Simulation summary

| crystal | space group | system | functional | remark | result |
|---|---|---|---|---|---|
| freestanding anatase-phase (I41/amd) TiO2 nanosheet with (112) faces and 6 cation layers | - | with 1 × (3 O replaced by 2 N) on each face per 29 Å² cell | r2SCAN+rVV10 | not checked against measurements | interlayer spacing between cation layers 1 and 2 (numbered from the surface, averaged over both faces) 1.699 angstrom; interlayer spacing between cation layers 2 and 3 (numbered from the surface, averaged over both faces) 2.359 angstrom; interlayer spacing between cation layers 3 and 4 (numbered from the surface, averaged over both faces) 2.307 angstrom |
| the aqueous cleavage of the Y-O bond of Y(OH)F(H2O)-OY(OH)2(H2O) (a cluster model of Y2O3) by HCl | - | 3 further explicit waters, etchant at 1 mol/L, its parts already together, a path on which the metal first binds the new group | LC-ωPBE-D3(BJ)/SMD//B3LYP-D4 | this method missed its lab check; includes the metal's uptake of water; the metal may hold too few waters; forms with a further bridge, which can be much lower, were left out | reactant-complex free energy at 25 °C, referenced to the free reactants -114.9 kJ mol⁻¹; Gibbs free energy of the first transition state (Y-Cl bond formation) relative to the separated reactants at 25 °C -97.6 kJ mol⁻¹; free energy at 25 °C of the intermediate with the bond unbroken and a new non-aqua ligand on the metal centre, relative to the isolated reactants -134.2 kJ mol⁻¹; Gibbs free energy of TS2 (Y–O bond cleavage) relative to the separated reactants at 25 °C -86.4 kJ mol⁻¹; ΔG of the product complex vs. separated reactants (25 °C) -95.3 kJ mol⁻¹ |
| low-density amorphous structure of InGaZnO4 at 5.53 grams per cubic centimetre | - | O atom (bonded to 1 In, 1 Ga and 2 Zn; 3.24 Å from the defect) at interstitial H (charge -1; as H on metal; nearest metals Ga at 1.6 Å, Zn at 2.0 Å, Ga at 2.6 Å, Zn at 3.1 Å and In at 3.2 Å) | HSE06 on r2SCAN geometries | such values missed their lab check; a learned potential made the glass; usually not the lowest form at this charge | ¹⁷O C_Q 1.96 MHz |
| the gas-phase dissociative ionization e⁻ + Sb(OEt)3 → Sb(OEt)2⁺ + OEt + 2 e⁻ | - | - | r2SCAN-D4//ωB97X-D3(BJ) | not checked against measurements; a structure keeps a stray imaginary mode | thermochemical onset at 0 K 9.79 eV |
| monoclinic HfO2(010) between Mo(110) electrodes | - | Mo atom (bonded to 14 Mo at 2.67 to 3.19 Å; 4.4 Å into the electrode from the electrode's outer plane) in a stack | PBEsol ΔSCF on r2SCAN geometries | atoms' shifts narrowly missed their lab check; one small model of the interface | Mo 3d5/2 binding energy relative to the Fermi level, calibrated to one measured line 228.18 eV; ΔEB(Mo 3d) relative to the mean line inside the electrode 0.00 eV; Mo 3d XPS shift (initial-state part, referenced to the average peak position inside the electrode) 0.00 eV; core-hole screening contribution to the Mo 3d binding energy shift from the average line position inside the electrode 0.00 eV |
| single Ru atom adsorbed on a pseudomorphic Ni bilayer on Cu(100) | - | - | transition-state theory on PBEsol | not checked against measurements; the added element's arrangement is assumed; the prefactor is assumed, and may be tenfold off | per-path rate constant for adatom exchange with a surface atom at 25 °C 9.9 s⁻¹; per-path rate constant for adatom exchange with a surface atom at 100 °C 2000 s⁻¹; per-path rate constant for adatom exchange with a surface atom at 250 °C 850000 s⁻¹; per-path rate constant for adatom exchange with a surface atom at 400 °C 2.5e+07 s⁻¹ |
| wurtzite AlN | P63mc | Pb on Al's site, charge -1, no free-carrier scattering, averaged over directions | r2SCAN + T-matrix and Boltzmann transport | this method missed its lab check on dopants that give free carriers; the defect's scattering is probably a little low | phonon thermal conductivity at room temperature and a defect density of 1 × 10¹⁷ cm⁻³ 339 W/m·K; phonon heat conductivity for 1 × 10¹⁸ defects per cubic centimetre at room temperature 314 W/m·K; lattice thermal conductivity κl (300 K, 1e19 defects/cm³) 231 W/m·K; 300 K lattice thermal conductivity at a defect density of 1E20 cm-3 92.0 W/m·K; phonon heat conductivity for 1 × 10²¹ defects per cubic centimeter at room temperature 20.9 W/m·K |
| alpha-Al2O3 | R-3c | Mg on Al's site next to interstitial H, charge +2, spin 1, about C1 symmetry, nucleus: Al with 6 O at 1.83 to 2.01 Å, 1.99 Å from the atom with the most spin | DD-PBE0 on HSE06 geometries | - | e²qQ/h of ²⁷Al 5.68 MHz; ∫(ρ↑ − ρ↓) dV over the atom's Voronoi cell -0.011 electrons |
| ScAl3 | Pm-3m | freestanding 0.61-nm-thick (100)-oriented thin film, 3 atomic layers, both faces Al-terminated, 300 K, current along [010] | PBEsol on rescaled r2SCAN geometries | not checked against measurements | ballistic conductance normalised to width 5.67 G₀/nm; Sharvin conductance per unit area 0.719 ×10¹⁵ S/m²; area-normalized ballistic conductance relative to bulk 1.23; conductivity relative to bulk at the same constant relaxation time 0.854 |
| wurtzite Al0.75Sc0.25N with Zr on 6.25% of the cation sites and compensating vacancies on 2.08% of the cation sites | - | (0001) film at +2% biaxial strain, one quasi-random Al32Sc12Zr3N48 cell | r2SCAN | not checked against measurements | lattice constant a 3.344 angstrom; unit-cell dimension along the c axis 4.831 angstrom |
| α-cristobalite SiO2(101) with 4.9 Q³ silanols/nm² | - | Cl atom (in Cl3HMo; bonded to Mo; accepting 2 H bonds from O; one of 3 alike) of the adsorbed product of the step O-MoCl4* + AlHMe2 → O-MoHCl3* + AlMe2Cl (earlier: MoCl5 binds at O-H and loses Cl as HCl), coverage 0.61 per nm² | PBEsol ΔSCF on r2SCAN+rVV10 geometries | its lab check passed, but had no case like this; the product may have lower forms | BE(Cl 2p3/2) relative to E_vac of the surface prior to adsorption (single-line experimental calibration) 205.20 eV |
| β-Ga2O3 | C2/m | As substituting for O (As_O), charge 0, spin 1/2, on the O site with 3 Ga at a mean 1.91 Å, about Cs symmetry | HSE06 | this charge is never the stable one | total spin population on the As atoms 0.60 electrons; total spin population on the Ga atoms 0.10 electrons; total spin population on the O atoms 0.29 electrons |
| ordered Hf0.5Zr0.5O2 | Pc | interstitial B atom (B_i), an ordered alloy, in the lowest form on its migration path | HSE06 | a rival form or path lies close; not checked against measurements | trace of the relaxation volume tensor for q = +3, EF at the VBM 9.5 Å3; defect relaxation volume in charge state +3 at EF = E_CBM 14.7 Å3 |
| amorphous Ga-Zn oxide (Ga:Zn = 2:1) | - | O atom (neighbours Ga at 1.87 Å (which has 4 O), Zn at 1.97 Å (2 O), Zn at 1.99 Å (4 O), Zn at 2.17 Å (4 O); 2.87 Å from the defect) at an O vacancy (charge +1; the missing O was bonded to 1 Ga and 2 Zn; nearest metals Zn at 1.5 Å, Ga at 2.0 Å, Zn at 2.8 Å, Ga at 3.0 Å and Zn at 3.1 Å) | HSE06 on r2SCAN geometries | not checked against measurements; a learned potential made the glass; this form is never the stable one in HSE06 | contact hyperfine parameter for O-17 -67.0 MHz; principal ¹⁷O HFCC (smallest in magnitude) -55.7 MHz; ¹⁷O hyperfine principal value (intermediate in magnitude) -56.2 MHz; principal value of A(¹⁷O) with the largest magnitude -89.1 MHz |
| gas-phase dissociation ZnMe(NHtBu)⁺ → Zn(NHtBu) + CH3⁺ | - | - | ωB97M-V//ωB97X-D3(BJ) | not checked against measurements | 0 K dissociation energy 5.38 eV |
| H-terminated GaN(0001) | - | reaction H* → H(g) (desorption of a radical) at a surface Ga atom, H on three top atoms in four, 1.05 nm² cell | RPBE//r2SCAN+rVV10 | not checked against measurements | desorption energy 3.33 eV |
| diamond cubic Si | Fd-3m | C on Si's site next to interstitial H, charge 0, spin 1/2, about C3v symmetry, nucleus: Si with 4 Si at 2.31 to 2.35 Å, 2.31 Å from the atom with the most spin, mean of 3 alike | HSE06 | the isotropic part lacks core polarization | isotropic hyperfine interaction with the ²⁹Si nucleus 14.7 MHz; ²⁹Si anisotropic HFCC A_aniso (A∥ = A_iso + 2A_aniso) 0.91 MHz |
| polar o-phase (Pca21) HfO2 (001) film with 6 layers of metal ions and vacuum on both sides | - | polar axis c, 1×2 cell, with 3 × (F⁻ added on the positive face and O replaced by F on the negative face) per 52 Å² cell | LDA on r2SCAN+rVV10 geometries | not checked against measurements; includes the effect of the field from its faces' net charge; it may have no barrier to the lower form; rough, as the bare film leaves this phase; only metastable | reaction energy per pair of surface charges added to the bare film, consuming HF and releasing H2O (negative = favorable) -2.474 eV |
| the gas-phase reaction GaH2(OH) → GaH2 + OH | - | - | ωB97M(2)//PBE0-D3(BJ) | not checked against measurements | bond dissociation enthalpy, ΔH_298 457.4 kJ mol⁻¹ |
| cubic zinc-blende Al0.83Sc0.17N with 8.33% of the cations substituted by In | - | stress-free, one quasi-random Al36Sc8In4N48 cell | r2SCAN+rVV10 | not checked against measurements | lattice constant a 4.497 angstrom |
| gaseous Nb(OH) | - | name: hydroxoniobium | ωB97X-D3(BJ) | - | q_Hirshfeld(Nb) 0.24 e; Hirshfeld charge on the hydroxyl group -0.24 e; Nb Hirshfeld spin population 3.93; Hirshfeld spin population of the OH ligand 0.07 |
| gas-phase dissociative ionization e⁻ + GaMe2F → GaMe2 + F⁺ + 2 e⁻ | - | - | r2SCAN-D4//ωB97X-D3(BJ) | not checked against measurements | thermochemical onset at 0 K 23.30 eV |
| wurtzite GaN co-doped with Zn (16.7% of cation sites) and Ta (8.33% of cation sites) | - | stress-free, one quasi-random Ga36Zn8Ta4N48 cell, single domain | r2SCAN | not checked against measurements | elastic stiffness constant C11 317 GPa; elastic stiffness constant C12 129 GPa; elastic stiffness constant C13 101 GPa; elastic stiffness constant C33 338 GPa; elastic stiffness constant C44 83 GPa |
| β-Si3N4(0001) covered with NH2 (6.0 nm⁻²) and NH (6.0 nm⁻²) | - | gain peak (mostly the scissor of NH2 bonded to Si) in the infrared difference spectrum (after less before, reacting groups only, field normal to the surface, 20 cm-1 line width) of the step N-H* + MoF6 → N-MoF5* + HF, 1.5 nm² cell | r2SCAN+rVV10 | such values missed their lab check in r2SCAN+rVV10; the product may have lower forms | harmonic vibrational frequency 1558 cm-1 |